Compound  Symmetry  System  Functional  Remark  Result
NiSi2  Fm-3m  -  r2SCAN + Boltzmann transport  this method missed its lab check  phonon-limited electrical resistivity at 295 K 11.4 μΩ·cm; phonon-limited electrical resistivity at 373 K 15.0 μΩ·cm; phonon-limited electrical resistivity at 673 K 27.9 μΩ·cm
Hf2Zn  I4/mmm  -  RPBE + Boltzmann transport with electron-phonon scattering  the same calculation in r2SCAN missed its lab check  phonon-limited electrical resistivity along a at 295 K 28.2 μΩ·cm; c-axis phonon-limited resistivity at 295 K 49.6 μΩ·cm; phonon-limited electrical resistivity at 295 K from the direction-averaged conductivity 33.0 μΩ·cm; EMFP at 295 K (ρλ product / phonon-limited resistivity) 3.89 nm
CsCl-type RuGa  -  -  PBEsol + Boltzmann transport  the same calculation in r2SCAN missed its lab check  phonon-limited electrical resistivity at 295 K 10.8 μΩ·cm; phonon-limited electrical resistivity at 373 K 13.8 μΩ·cm; phonon-limited electrical resistivity at 673 K 24.9 μΩ·cm
L12 NbZn3  Pm-3m  -  r2SCAN with spin–orbit coupling + Boltzmann transport  the same calculation in r2SCAN missed its lab check  phonon-limited electrical resistivity at 295 K 11.6 μΩ·cm; phonon-limited electrical resistivity at 373 K 15.0 μΩ·cm; phonon-limited electrical resistivity at 673 K 27.7 μΩ·cm
L12 TaRh3  -  -  RPBE + Boltzmann transport with electron-phonon scattering  the same calculation in r2SCAN missed its lab check  phonon-limited electrical resistivity at 295 K 9.42 μΩ·cm; EMFP at 295 K (ρλ product / phonon-limited resistivity) 10.6 nm
BaSn  Cmcm  axes c < a < b  r2SCAN + Boltzmann transport with electron-phonon scattering  this method missed its lab check  phonon-limited electrical resistivity along a at 295 K 64.8 μΩ·cm; b-axis phonon-limited resistivity at 295 K 312 μΩ·cm; c-axis phonon-limited resistivity at 295 K 37.4 μΩ·cm; phonon-limited electrical resistivity at 295 K from the direction-averaged conductivity 66.1 μΩ·cm; EMFP at 295 K (ρλ product / phonon-limited resistivity) 11.2 nm
B2 AuZn  -  -  r2SCAN + Boltzmann transport  this method missed its lab check; the phonons aren't converged; the lattice has imaginary phonons at 295 K in one or more functionals  phonon-limited electrical resistivity at 295 K 10.5 μΩ·cm; phonon-limited electrical resistivity at 373 K 13.3 μΩ·cm; phonon-limited electrical resistivity at 673 K 23.9 μΩ·cm
D022 Al3Nb  -  -  r2SCAN + Boltzmann transport with electron-phonon scattering  this method missed its lab check  phonon-limited electrical resistivity along a at 295 K 24.3 μΩ·cm; c-axis phonon-limited resistivity at 295 K 21.2 μΩ·cm; phonon-limited electrical resistivity at 295 K from the direction-averaged conductivity 23.2 μΩ·cm; EMFP at 295 K (ρλ product / phonon-limited resistivity) 33.9 nm
B2 RhZn  -  -  r2SCAN + Boltzmann transport  this method missed its lab check  phonon-limited electrical resistivity at 295 K 4.45 μΩ·cm; phonon-limited electrical resistivity at 373 K 5.74 μΩ·cm; phonon-limited electrical resistivity at 673 K 10.8 μΩ·cm
WRh3  P63/mmc  -  r2SCAN + Boltzmann transport  this method missed its lab check  phonon-limited electrical resistivity along a at 295 K 22.8 μΩ·cm; c-axis phonon-limited resistivity at 295 K 18.8 μΩ·cm; direction-averaged phonon-limited resistivity at 295 K 21.2 μΩ·cm
Cd3In  Pm-3m  -  PBEsol + Boltzmann transport with electron-phonon scattering  the same calculation in r2SCAN missed its lab check; the lattice has imaginary phonons at 295 K in one or more functionals  phonon-limited electrical resistivity at 295 K 7.88 μΩ·cm; EMFP at 295 K (ρλ product / phonon-limited resistivity) 10.6 nm
CaAuBi  F-43m  -  RPBE + Boltzmann transport with electron-phonon scattering  the same calculation in r2SCAN missed its lab check; without dispersion, so weakly bound layers or chains may lie too far apart  phonon-limited electrical resistivity at 295 K 29.1 μΩ·cm; EMFP at 295 K (ρλ product / phonon-limited resistivity) 22.1 nm
LiRuIn2  Fm-3m  -  RPBE + Boltzmann transport with electron-phonon scattering  the same calculation in r2SCAN missed its lab check  phonon-limited electrical resistivity at 295 K 11.9 μΩ·cm; EMFP at 295 K (ρλ product / phonon-limited resistivity) 8.66 nm
hcp Mg  P63/mmc  -  r2SCAN + Boltzmann transport  -  phonon-limited electrical resistivity along a at 295 K 4.29 μΩ·cm; c-axis phonon-limited resistivity at 295 K 3.62 μΩ·cm; direction-averaged phonon-limited resistivity at 295 K 4.04 μΩ·cm
ScAu  Pm-3m  -  RPBE + Boltzmann transport with electron-phonon scattering  the same calculation in r2SCAN missed its lab check; the lattice has imaginary phonons at 295 K in one or more functionals  phonon-limited electrical resistivity at 295 K 34.1 μΩ·cm; EMFP at 295 K (ρλ product / phonon-limited resistivity) 2.91 nm
β-MoB  -  axes c < a < b  r2SCAN + Boltzmann transport with electron-phonon scattering  this method missed its lab check  phonon-limited electrical resistivity along a at 295 K 15.8 μΩ·cm; b-axis phonon-limited resistivity at 295 K 12.3 μΩ·cm; c-axis phonon-limited resistivity at 295 K 10.4 μΩ·cm; phonon-limited electrical resistivity at 295 K from the direction-averaged conductivity 12.5 μΩ·cm; EMFP at 295 K (ρλ product / phonon-limited resistivity) 5.86 nm